Simulation summary

We ran DFT-HSE06 on Tl4Nb4O13 (R3m) and found that its volumetric mass density is 7.74 g/cm3.
We ran r2SCAN+rVV10 on ferric hydroxide (Fe(OH)3) (No. 173) and found that its volumetric mass density is 3.45 g/cm3, its energy above the convex hull of competing phases is 27 meV atom⁻¹ and its cohesive energy is 4.20 eV/atom. Measurements on Fe(OH)3 (monoclinic) find a density of 3.12 g/cm³ (298 K). Measurements on Fe(OH)3 (phase not stated) find a cohesive energy of 2639.8 kJ/mol (298.15 K, atomisation enthalpy at 298 K).
We ran r2SCAN+U on Fe2MoO11V2 (No. 143) and found that its volumetric mass density is 2.68 g/cm3 and its energy above the convex hull of competing phases is 34 meV atom⁻¹.
We ran DFT-r2SCAN on lithium orthogermanate (Li4GeO4) (No. 2) and found that its volumetric mass density is 3.10 g/cm3, its energy above the convex hull of competing phases is 23 meV atom⁻¹ and its cohesive energy is 4.52 eV/atom.